Fr2Cu2VTe4 (C222); r2SCAN+rVV10; net magnetic moment μ: 0.1 Bohr magnetons per atom
AgBiPtTe3 (Pnma, orthorhombic); r2SCAN+rVV10; Fermi-level density of states g(EF) in the presence of SOC: 0.22 per eV per atom
CaCo2O4 (Cmcm); r2SCAN+U shifted to the HSE06 gap; refractive index na at 589 nm: 2.48; real part of the refractive index for E ∥ b at 589 nm: 2.50; c-axis refractive index at 589 nm: 2.87
FSe (P1, triclinic); r2SCAN+rVV10 shifted to the HSE06 gap; refractive index in the long-wavelength limit: 2.24; optical dielectric constant: 5.02; refractive index at a wavelength of 589 nm: 2.46; birefringence in the long-wavelength limit: 0.525; optical anisotropy Δn (589 nm): 0.722; optical absorption edge at 1 μm⁻¹ (direct transitions only): 2.58 eV